Computed values

Task: estimate the r²SCAN+rVV10 result for CdI2-type tin(IV) selenide.
Answer: density 5.82 g cm⁻³, energy above the convex hull of competing phases -67 meV/atom and atomisation energy per atom 3.40 eV/atom
Measurements on it find a density of 6.01 g/cm³ (trigonal) and a cohesive energy of 3.03 eV per atom (heats of formation).